With CCSD(T)//ωB97X-D3(BJ), we obtain for gaseous Ir(N2) (name: (dinitrogen)iridium) (remark: not checked against measurements; includes a large, rough spin-orbit shift; a ground state's spin is unsure) an adiabatic electron affinity of 1.38 eV and an anion vertical detachment energy of 1.38 eV. With r²SCAN ΔSCF on r²SCAN+rVV10 geometries, we obtain for a C atom (in C4H11O2Si; bonded to 3 H and C) of the adsorbed product of the step O-Si(nPr)(OMe)2* + H2O → O-Si(nPr)(OH)(OMe)* + MeOH (earlier: Si(nPr)(OMe)3 binds at O-H and loses OMe as MeOH) on SiO2 (amorphous, 4.1 surface OH per nm²) (adsorbed at a surface density of 0.69 × 10¹⁴ per cm²) (remark: not checked against measurements; one small patch, and a learned potential made the glass; the surface is metastable, as it has a lower form; the product may have lower forms) a core-level C 1s binding-energy shift (relative to C bonded to 3 H and C in gaseous Si(nPr)(OMe)3) of -0.64 eV, an initial-state part of the C 1s shift (relative to C bonded to 3 H and C in gaseous Si(nPr)(OMe)3) of 0.06 eV and a final-state (screening) part of the C 1s shift (relative to C bonded to 3 H and C in gaseous Si(nPr)(OMe)3) of -0.70 eV. Calculations on an O atom (bonded to 1 In and 3 Zn at 1.95 to 2.30 Å) in amorphous In-Ga-Zn-O (In:Ga:Zn = 5:1:6) (quenched structure 4, no defects) with LAK on r²SCAN geometries (remark: such values missed their lab check; a learned potential made the glass) yield a quadrupole coupling C_Q of ¹⁷O of -1.03 MHz. With r²SCAN+rVV10 on rescaled rev-vdW-DF2 geometries, we obtain for one Ga dopant at a first-layer Al lattice site of the Al(111) slab (remark: the same calculation in rev-vdW-DF2 missed its lab check on pure metals) a substitution energy (Ga taken from gaseous GaH3 minus 3/2 H2, Al returned to solid Al) of -1.59 eV and a segregation energy (from the like site 4.7 Å deep, negative if this site is favored) of -0.21 eV. Calculations on the gas-phase ligand exchange MoH2Cp2 + AlH3 → MoH3Cp + AlH2Cp with transition-state theory with Eckart tunneling on ωB97M-V//ωB97X-D3(BJ) (remark: not checked against measurements; in ωB97M-V at 300 °C it's limited by the products' separation, so only an upper bound; needs a change of spin, so may be far slower) yield a log10 of the reaction probability per collision (100 °C, triplet path, high-pressure limit) of -28.5, a log10 of the reaction probability per collision (200 °C, triplet path, high-pressure limit) of -21.5, a log10 of the reaction probability per collision (300 °C, triplet path, high-pressure limit) of -17.0 and a log10 of the reaction probability per collision (400 °C, triplet path, high-pressure limit) of -13.8. Calculations on N interstitial at the coincidence-site-lattice interface between RuAl(110) and Ti-terminated TiN(111) (one impurity atom per 1.64 nm², near-coincidence match of 13:21 surface cells, in-plane rotation 11.3°, misfit accommodated by straining TiN 1.7% and -1.2%) with GGA-PBEsol (remark: not checked against measurements; an idealized interface, with no sites tried inside the TiN) yield a segregation energy from an interstitial site in bulk RuAl (negative if bound) (most stable site) of -2.33 eV. With ωB97X-D3(BJ), we obtain for gaseous Sb(OEt) (name: ethoxoantimony) a zero-point energy of 1.904 eV. With r²SCAN+rVV10, we obtain for anatase TiO2 with 6 Ti replaced by Hf in a supercell of 8 formula units (single stress-free SQS cell, C2/m) (remark: not checked against measurements) a shortest lattice constant of 3.932 Å, a middle lattice constant of 3.934 Å, a longest lattice constant of 10.282 Å, a volume per formula unit of 39.76 Å³ and a largest displacement from an ideal site of 0.17 Å. With B3LYP-D4/C-PCM, we obtain for the fourth intermediate in the aqueous cleavage of the Si-N bond of Si(NH2)2F-NHSiH3 (a cluster model of silicon nitride) by NH2O⁻ (3 further explicit waters, etchant at 1 mol/L, associative path; at this point: adduct) a Si-N distance (bond to the leaving group) of 1.978 Å. With r²SCAN+rVV10, we obtain for wurtzite AlN with Gd on 33.3% of the cation sites ((0001) film at -1% biaxial strain, one quasi-random Al32Gd16N48 cell) (remark: not checked against measurements) a longitudinal sound speed along c at open circuit of 6.99 km/s. With r²SCAN on r²SCAN+rVV10 geometries, we obtain for the reaction Si-N + NH3 → Si-NH2 + H-N of one molecule with one Si-N bond in a-Si2N2O (single reaction site picked for a low TS: breaking bond 1.79 Å, first shell of attacked Si 4 N, first shell of leaving N 3 Si, angles to the bond at leaving atom 93° and 156°) (remark: barely checked against measurements; a learned potential made the glass; probably about 0.2 eV too low, to judge by coupled cluster on molecules) a transition-state energy (relative to the free gas and the empty glass) of 0.33 eV and an activation barrier (from the molecule's lowest state beside the bond) of 0.43 eV. With r²SCAN + Landauer transport, we obtain for the Σ5 (210)[001] symmetric tilt grain boundary in L12 Al3Sc (remark: this method missed its lab check on pure metals' clean boundaries) a specific resistance of 1.54 fΩ m², a mean electron reflection probability of 47.0 % and a Landauer conductance per area of 0.3054 ×10¹⁵ S/m². With r²SCAN, we obtain for interstitial H in amorphous In-Sn oxide (In:Sn = 9:1) (153-atom sample no. 5) (remark: a learned potential made the glass; not checked against measurements; the RPA puts such levels lower in energy) a transition level below conduction band (+1/-1, between each charge's most stable site, counting only the hydride at -1) of -1.66 eV. With r²SCAN, we obtain for a Zn atom (bonded to 4 O; 2.42 Å from the defect) at interstitial H (charge +1; as a hydroxyl; nearest metals Zn at 2.3 Å, Zn at 2.4 Å, Zn at 2.4 Å, In at 2.5 Å and Zn at 2.6 Å) in amorphous In-Ga-Zn oxide (In:Ga:Zn = 1:1:4) (remark: not checked against measurements; a learned potential made the glass; includes a lasting rearrangement of the glass; without the cell's charged background, about 0.2 eV higher per unit of positive charge; with the core hole its sign may differ) an initial-state Zn 1s binding-energy shift (relative to its element's mean in the defect-free film) of 0.01 eV and an initial-state Zn 1s binding-energy shift (relative to the same atom without the defect) of 0.21 eV. With RPBE, we obtain for the L12 Al3Sc(111) / 7 atomic planes of N-terminated rock-salt TaN(111) / L12 Al3Sc(111) junction (layers named in order from the bottom, domain matching 4:13:4 in surface cells, strain within 2.1%, close-packed rows offset in azimuth by 14° then 14° relative to the preceding layer, two leads crystallographically aligned) (remark: the same calculation in r2SCAN missed its lab check; an idealized interface) a work of adhesion (between the TaN and the upper Al3Sc) of 1.09 J/m². Calculations on gaseous RuO2(OSi(OH)3)2 with ωB97M-V//ωB97X-D3(BJ) yield an energy of the triplet relative to the singlet of 28.4 kJ/mol.